DFT results

- C on Ga's site with added H near the interface of Si3N4 on the polar faces of GaN, depth 5.7 Å in the GaN, Ga-polar (0001) face against Si3N4, interface 1: r2SCAN (remark: one site in one model; the passivant doesn't stay bonded at the defect; not checked against measurements) H binding energy, E_F at the valence band top of GaN, reference interstitial H 4.9 Å into GaN, positive when bound 1.13 eV, E_b (positive = bound) vs. H_i at 4.9 Å depth in GaN, E_F = (E_V + E_C)/2 of GaN 1.13 eV